* a-InGaZnO (In:Ga:Zn = 1:3:2), Ga atom (bonded to 4 O; 3.03 Å from the defect) at an O vacancy holding one H (charge +1; as H on metal; the missing O was bonded to 1 In, 1 Ga and 1 Zn; nearest metals Zn at 1.7 Å, Ga at 2.0 Å, In at 2.6 Å, Ga at 3.1 Å and Ga at 3.2 Å): LAK on r2SCAN geometries (remark: such values missed their lab check; a learned potential made the glass) nuclear quadrupole coupling constant C_Q of ⁷¹Ga 21.3 MHz
* (Li, Hf)-codoped w-AlN with Li on 2.08% and Hf on 4.17% of cation sites, stress-free, one quasi-random Al45Hf2LiN48 cell, single domain: PBEsol (remark: not checked against measurements) piezoelectric stress coefficient e33 1.80 C/m2, piezoelectric stress coefficient e31 -0.67 C/m2, piezoelectric stress coefficient e15 -0.33 C/m2, e31,eff of a substrate-clamped thin film -1.32 C/m2
* addition reaction Rh(acac)(g) + CH4(g) → RhH(acac)(CH3)(g), acac: acetylacetonate: transition-state theory with Eckart tunneling on PW6B95-D3(BJ)//ωB97X-D3(BJ) (remark: the same calculation in ωB97M-V missed its lab check on rates; a ground state's spin is unsure; needs a change of spin, so may be far slower; overstated, as the saddle lies below the reactants; may be far slower at low pressure) log10(k∞/cm³ molecule⁻¹ s⁻¹) at 100 °C on the singlet surface -11.8, log10(k∞/cm³ molecule⁻¹ s⁻¹) at 200 °C on the singlet surface -12.1, log10(k∞/cm³ molecule⁻¹ s⁻¹) at 300 °C on the singlet surface -12.3, log10(k∞/cm³ molecule⁻¹ s⁻¹) at 400 °C on the singlet surface -12.4
* monoclinic zirconia (P21/c, monoclinic), (Mg_Zr + C_O) complex, charge +2, on the O site with 3 Zr at 2.05 to 2.16 Å, atom: Mg with 6 O at 1.96 to 2.45 Å and 1 C at 2.35 Å, part of the defect: PBEsol ΔSCF on r2SCAN geometries (remark: such values missed their lab check, which had only other elements; the frozen core may make Mg's shifts 10 to 20% too large) Mg 2p XPS chemical shift vs. Mg on the Zr site (q = -2) 0.89 eV
* bare (110)-oriented tungsten surface, surface W atom (bonded to 10 W, and to C of the adsorbate; level with the adsorbate-free surface's top heavy atom; one of 2 alike) beside the adsorbed product of the step Ru(dmbd)(CO)3 → Ru(dmbd)(CO)2* + CO* (dmbd = 2,3-dimethylbutadiene), coverage 0.88 per nm²: PBEsol ΔSCF on r2SCAN+rVV10 geometries (remark: its lab check passed, but had no case like this; the product may have lower forms) W 4f7/2 BE (vs. EF, one-point calibration to experiment) 30.99 eV, W 4f7/2 core-level shift with respect to the substrate line -0.40 eV
* bare (100) face of TiN, reaction WCl5 → WCl4* + Cl* at a full inhibitor layer of butanethiol (bound by BuSH → C4H9S* + ½ H2; 5.6 per nm²), 1.78 nm² cell, gas at 10 Pa: transition-state theory on r2SCAN+rVV10 (remark: not checked against measurements; from a constrained structure, not a true saddle; the inhibitors move aside, over an unknown barrier; the reference layer relaxed to a lower form; the top may be a constrained point on the way into the layer; with estimated vibrations) log10 of the pre-exponential factor for the reaction from the adsorbed state in s⁻¹ at 400 °C 11.8, log10 of the forward rate constant from the adsorbed state (s⁻¹) at 400 °C -7.6
* Si0.5Ge0.5(100)-(2×1), with one H on each dimer atom, etch step (*Ge)2(*SiH)GeH + Cl2(g) → (*Ge)2GeHCl + *SiHCl (Cl2 breaking the Ge-Si dimer bond), 1.22 nm² cell: r2SCAN+rVV10 (remark: one random arrangement of the alloy) interatomic Ge-Cl distance in the activated complex (bond made by the reaction) 2.73 Å, interatomic Si-Cl distance in the activated complex (bond made by the reaction) 4.67 Å, Cl-Cl interatomic distance at the saddle point, a bond the reaction breaks 2.26 Å, interatomic Ge-Si distance in the activated complex (bond cleaved by the reaction) 2.71 Å, lower limit of the imaginary vibrational frequency at the transition state 120 cm⁻¹
* amorphous Ga-Zn oxide (Ga:Zn = 5:1), O atom (bonded to 3 Ga; 3.01 Å from the defect) at an O vacancy (charge 0; the missing O was bonded to 3 Ga; nearest metals Ga at 1.5 Å, Ga at 1.9 Å, Ga at 2.5 Å, Ga at 3.1 Å and Ga at 3.5 Å): r2SCAN (remark: not checked against measurements; a learned potential made the glass; with the core hole its sign may differ) initial-state oxygen 1s core-electron binding energy minus its mean value in the film without defects 0.07 eV, O 1s binding energy shift in the initial-state approximation, relative to the same atom without the defect 0.10 eV
* gas-phase ligand exchange between In(CH3)3 and SiH2I2 to form In(CH3)2I and SiH2ICH3: PBE0-D3(BJ)//ωB97X-D3(BJ) (remark: not checked against measurements) enthalpy change from reactants to products at 298 K -114.5 kJ/mol
* perovskite compound SrHfO3, (001) film at +2% biaxial strain, space group Pnma, pseudocubic axes a ≤ b: PBEsol (remark: not checked against measurements) lattice parameter a 4.153 Å, b-axis length 4.153 Å, c-axis lattice constant 4.021 Å, cell volume per formula unit 69.35 Å3, average inter-octahedral bond angle at the shared anions 157.5 degrees
* gas-phase reaction GeMe3(NH2) → GeMe2(NH2) + Me: a collision-limit estimate on r2SCAN-D4//PBE0-D3(BJ) (remark: not checked against measurements) log10 of an upper bound on the high-pressure rate constant in s⁻¹ at 200 °C -14.5, log10 of an upper bound on the high-pressure rate constant in s⁻¹ at 300 °C -8.8, log10 of an upper bound on the high-pressure rate constant in s⁻¹ at 400 °C -4.8
* amorphous SiC:H dielectric whose H atomic fraction is 42% (represented by Si40C44H60), one Ar atom, at one cell's bottleneck, centred 1.51 Å from the nearest atom of the undisturbed glass, closest contact Ar to H 2.16 Å, at the transition state: r2SCAN+rVV10 (remark: the glass is a bond-switching model) harmonic vibrational frequency of the guest's highest mode with the glass atoms frozen 230 cm⁻¹, 2nd highest harmonic frequency from the guest-only partial Hessian 140 cm⁻¹